At the transition-state theory with Eckart tunneling on r2SCAN-D4//ωB97X-D3(BJ) level, the reaction of SiCl2(CH3)2 with HCl to form SiCl3CH3 and CH4 in the gas phase (remark: the same calculation in ωB97M-V missed its lab check on rates) shows a log10 k at 100 °C (high-pressure limit, k in cm³ molecule⁻¹ s⁻¹) of -37.2, a log10 k at 200 °C (high-pressure limit, k in cm³ molecule⁻¹ s⁻¹) of -32.2, a log10 k at 300 °C (high-pressure limit, k in cm³ molecule⁻¹ s⁻¹) of -28.8 and a log10 k at 400 °C (high-pressure limit, k in cm³ molecule⁻¹ s⁻¹) of -26.5.
At the transition-state theory with Eckart tunneling on r2SCAN-D4//ωB97X-D3(BJ) level, the reaction of SiH2Cl2 with CH3CH2OH to form SiH2ClOCH2CH3 and HCl in the gas phase (remark: the same calculation in ωB97M-V missed its lab check on rates; part of the path wasn't followed, so the barrier may be higher) shows a log10 k at 100 °C (high-pressure limit, k in cm³ molecule⁻¹ s⁻¹) of -18.5, a log10 k at 200 °C (high-pressure limit, k in cm³ molecule⁻¹ s⁻¹) of -17.7, a log10 k at 300 °C (high-pressure limit, k in cm³ molecule⁻¹ s⁻¹) of -17.2 and a log10 k at 400 °C (high-pressure limit, k in cm³ molecule⁻¹ s⁻¹) of -16.8.
At the transition-state theory with Eckart tunneling on r2SCAN-D4//ωB97X-D3(BJ) level, the vapor-phase ligand metathesis of SiH3Br with AlH3 giving SiH4 and AlH2Br (remark: not checked against measurements; overstated, as the saddle lies below the reactants) shows a log10 k at 100 °C (high-pressure limit, k in cm³ molecule⁻¹ s⁻¹) of -11.4, a log10 k at 200 °C (high-pressure limit, k in cm³ molecule⁻¹ s⁻¹) of -11.6, a log10 k at 300 °C (high-pressure limit, k in cm³ molecule⁻¹ s⁻¹) of -11.7 and a log10 k at 400 °C (high-pressure limit, k in cm³ molecule⁻¹ s⁻¹) of -11.8.
At the transition-state theory with Eckart tunneling on PW6B95-D3(BJ)//ωB97X-D3(BJ) level, the gas-phase oxidative addition Ru(CH3)Cp(CO) + CH3CH2I → Ru(C2H5)(CH3)CpI(CO) (remark: the same calculation in ωB97M-V missed its lab check on rates; may be far slower at low pressure; backside and radical paths weren't searched) shows a log10 k at 100 °C (high-pressure limit, k in cm³ molecule⁻¹ s⁻¹) of -21.0, a log10 k at 200 °C (high-pressure limit, k in cm³ molecule⁻¹ s⁻¹) of -20.0, a log10 k at 300 °C (high-pressure limit, k in cm³ molecule⁻¹ s⁻¹) of -19.2 and a log10 k at 400 °C (high-pressure limit, k in cm³ molecule⁻¹ s⁻¹) of -18.7.
According to transition-state theory with Eckart tunneling on ωB97M-V//ωB97X-D3(BJ), the gas-phase abstraction Sn(CH3)4 + O → Sn(CH2)(CH3)3 + OH has a log10 k at 100 °C (high-pressure limit, k in cm³ molecule⁻¹ s⁻¹) of -13.4, a log10 k at 200 °C (high-pressure limit, k in cm³ molecule⁻¹ s⁻¹) of -13.0, a log10 k at 300 °C (high-pressure limit, k in cm³ molecule⁻¹ s⁻¹) of -12.6 and a log10 k at 400 °C (high-pressure limit, k in cm³ molecule⁻¹ s⁻¹) of -12.4.
At the transition-state theory with Eckart tunneling on ωB97M-V//ωB97X-D3(BJ) level, the gas-phase abstraction SiH(N(CH3)2)3 + O → SiH(N(CH2)(CH3))(N(CH3)2)2 + OH (remark: overstated, as the saddle lies below the reactants) shows a log10 k at 100 °C (high-pressure limit, k in cm³ molecule⁻¹ s⁻¹) of -11.1, a log10 k at 200 °C (high-pressure limit, k in cm³ molecule⁻¹ s⁻¹) of -11.2, a log10 k at 300 °C (high-pressure limit, k in cm³ molecule⁻¹ s⁻¹) of -11.3 and a log10 k at 400 °C (high-pressure limit, k in cm³ molecule⁻¹ s⁻¹) of -11.3.
According to transition-state theory with Eckart tunneling on ωB97M-V//ωB97X-D3(BJ), the gas-phase ligand exchange SiH(N(CH3)2)3 + GeH4 → SiH2(N(CH3)2)2 + GeH3N(CH3)2 (remark: not checked against measurements) has a log10 k at 100 °C (high-pressure limit, k in cm³ molecule⁻¹ s⁻¹) of -34.2, a log10 k at 200 °C (high-pressure limit, k in cm³ molecule⁻¹ s⁻¹) of -30.0, a log10 k at 300 °C (high-pressure limit, k in cm³ molecule⁻¹ s⁻¹) of -27.2 and a log10 k at 400 °C (high-pressure limit, k in cm³ molecule⁻¹ s⁻¹) of -25.3.
At the transition-state theory with Eckart tunneling on PW6B95-D3(BJ)//ωB97X-D3(BJ) level, the gas-phase reaction Hf(CH3)2Cp2 + SiCl(OSiH3)3 → Hf(CH3)2CpCl + Si(OSiH3)3(cyclo[CHCHCHCHCH]) (second reactant: a molecular model of a chloride; surface modeled: silica) (remark: not checked against measurements) shows a log10 k at 100 °C (high-pressure limit, k in cm³ molecule⁻¹ s⁻¹) of -38.1, a log10 k at 200 °C (high-pressure limit, k in cm³ molecule⁻¹ s⁻¹) of -33.7, a log10 k at 300 °C (high-pressure limit, k in cm³ molecule⁻¹ s⁻¹) of -30.8 and a log10 k at 400 °C (high-pressure limit, k in cm³ molecule⁻¹ s⁻¹) of -28.7.